Simulation summary

At the SevenNet-l3i5 (machine-learned potential) level, a (11-20) slab of Hf2CH (R-3m, rhombohedral) (d_slab = 6.5 Å) shows a surface energy γ of 1.77 J m⁻².
According to PET-OMat-S+D3(BJ) (machine-learned potential), a (010) slab of CsRbSiBrI5 (Imm2, orthorhombic) (d_slab = 15.9 Å) has a surface energy γ of 0.17 J m⁻².
In experiments on Al (Fm-3m), the mean surface energy is 1.08 J/m² (polycrystal). According to PET-OMat-S (machine-learned potential), the (001) surface of Al (Fm-3m) (10.1 Å film) has a surface energy γ of 0.90 J m⁻².
According to DFT (LDA), a (010) slab of In3Al2GaP3As3 (Cm, monoclinic) (d_slab = 6.1 Å) (remark: doubtful: it includes the strain energy of another functional's geometry) has a surface energy γ of 0.89 J m⁻².